According to the study of a defect in HSE06 (with r²SCAN+rVV10's lattice and size correction), the point defect Cr_Te in Bi2O2(TeO3) (Aem2) has a defect's donor level by HSE06, below the conduction-band bottom of 0.98 eV, a defect's acceptor level by HSE06, above the valence-band top of 2.31 eV and a defect's deepest level by HSE06, from the nearer band edge of 1.38 eV.
According to the study of a defect in HSE06 (with r²SCAN's lattice and size correction), the point defect Nb_Zr in ferroelectric orthorhombic zirconia has a defect's donor level by HSE06, below the conduction-band bottom of 1.81 eV, a defect's acceptor level by HSE06, above the valence-band top of 4.25 eV and a defect's deepest level by HSE06, from the nearer band edge of 1.81 eV.
At the the study of a defect in HSE06 (with r²SCAN's lattice and size correction) level, the point defect Ca_Sc in Sc2GeO5 (C2/c) shows a defect's donor level by HSE06, below the conduction-band bottom of 5.50 eV, a defect's acceptor level by HSE06, above the valence-band top of 0.88 eV and a defect's deepest level by HSE06, from the nearer band edge of 0.88 eV.
At the the study of a defect in HSE06 (with r²SCAN+rVV10's lattice and size correction) level, the point defect Te_Cd in Cd3Te2Se (Cc) shows a defect's donor level by HSE06, below the conduction-band bottom of 0.89 eV and a defect's deepest level by HSE06, from the nearer band edge of 0.58 eV.
According to the study of a defect in HSE06 (with r²SCAN+rVV10's lattice and size correction), the point defect Sb_Ge in ordered GeSe0.25S0.75 (P-1) has a defect's donor level by HSE06, below the conduction-band bottom of 0.46 eV, a defect's acceptor level by HSE06, above the valence-band top of 1.18 eV and a defect's deepest level by HSE06, from the nearer band edge of 0.46 eV.
According to the study of a defect in HSE06 (on r²SCAN's structures), the point defect Sn_Al in Sr2Al2O5 (Ima2) has a defect's donor level by HSE06, below the conduction-band bottom of 1.45 eV, a defect's acceptor level by HSE06, above the valence-band top of 3.12 eV and a defect's deepest level by HSE06, from the nearer band edge of 1.45 eV.
At the the study of a defect in HSE06 (with r²SCAN's lattice and size correction) level, vanadium incorporated on the titanium sublattice in ordered CaZr0.25Ti0.75GeO5 (P-1) shows a defect's donor level by HSE06, below the conduction-band bottom of 2.86 eV, a defect's acceptor level by HSE06, above the valence-band top of 3.37 eV and a defect's deepest level by HSE06, from the nearer band edge of 1.82 eV.
According to the study of a defect in HSE06 (with r²SCAN's lattice and size correction), interstitial Co in gamma-Y2Si2O7 (P21/c) has a defect's donor level by HSE06, below the conduction-band bottom of 1.36 eV, a defect's acceptor level by HSE06, above the valence-band top of 5.56 eV and a defect's deepest level by HSE06, from the nearer band edge of 3.13 eV.